dissociation step *CH2CH → *CH2 + *CH on the (110) facet of NiAl terminated by both Al and Ni; rev-vdW-DF2 (remark: not checked against measurements); reaction energy (each species adsorbed separately) 0.54 eV
ferroelectric orthorhombic (Pca2_1) HfO2 with 3.12% uncompensated oxygen vacancies (per O site), (001) film at 0% biaxial strain, Hf32O62 cell, lowest unconstrained path found for polarization reversal in 32 formula units; DFT-PBEsol (remark: not checked against measurements; a path that begins at a vacancy wasn't tried); switching barrier 36.5 meV per formula unit
MFM capacitor of tetragonal (P4mm) BaTiO3 (001) with its Ru-terminated RuAl(001) top and bottom electrodes shorted, 16 cation planes thick, ending in TiO2 below and BaO above, CsCl-type RuAl strained to fit the film, abrupt single-domain model, polarized toward the top interface; TASK on r²SCAN+rVV10 geometries (remark: the same calculation in HSE06 missed its lab check; the electrode is strained by up to 5.9%; carriers spilled into the film in r2SCAN+rVV10, so barriers and fields reflect a pinned band edge, not the interface); electron barrier (interface that the polarization points away from) 0.74 eV; electron barrier (interface that the polarization points toward) -0.13 eV; hole barrier (interface that the polarization points away from) 1.87 eV; hole barrier (interface that the polarization points toward) 2.74 eV
InN (P63mc), interstitial Cu at the I1 stacking fault on (0001), charge +1; PBEsol on r²SCAN geometries (remark: not checked against measurements); segregation energy (on the lowest site in the fault, negative if bound, from the side of the polar fault on which the guest's energy is lower) -0.089 eV
gaseous WCl2Br2, name: dibromodichlorotungsten; PBE0-D3(BJ)//ωB97X-D3(BJ) (remark: not checked against measurements); vertical ionization energy 8.14 eV; adiabatic ionization energy 7.92 eV; vertical electron affinity 1.67 eV; adiabatic electron affinity 2.20 eV; anion vertical detachment energy 2.78 eV
zinc-blende GaAs (F-43m), vacancy of Ga, net spin 1 μB at charge -2 and 0 μB at charge -3; DFT-r2SCAN (remark: such values missed their lab check); effective phonon energy (charge -2, along the -2/-3 configuration coordinate) 11 meV; relaxation energy (charge -3, from the geometry of charge -2) 0.14 eV; Huang Rhys factor (charge -3, from the geometry of charge -2) 9.7; effective phonon energy (charge -3, along the -2/-3 configuration coordinate) 14 meV; emission width at 0 K (electron capture at charge -2) 0.12 eV
elementary step RhCl(CO)2* → RhCl(CO)* + CO* on Rh(111) at an O precoverage of 6.0 nm⁻², slab area 1.01 × 10⁻¹⁴ cm² per cell; harmonic transition-state theory on r²SCAN+rVV10//rev-vdW-DF2 (remark: the same calculation in rev-vdW-DF2 missed its lab check on clean surfaces' barriers; the barrier may be too high, as the path starts above the reactants' lowest state; the slab's lower magnetic state isn't used; may be too fast, as any rise to the separated fragments isn't counted); log10 of the forward rate constant in s⁻¹ (200 °C) 10.2; log10 of the forward rate constant in s⁻¹ (300 °C) 10.6; log10 of the forward rate constant in s⁻¹ (400 °C) 10.9; log10 of the reaction probability per collision from the gas (300 °C, if the layer doesn't block it) 0.0
W_Co in CoSi(100) (Co/Si-terminated, site depth 0.1 Å); BEEF-vdW on rescaled rev-vdW-DF2 geometries (remark: the same calculation in rev-vdW-DF2 missed its lab check on pure metals; the clean slab may be magnetic); substitution energy (W taken from solid W, Co returned to ferromagnetic solid Co) 2.06 eV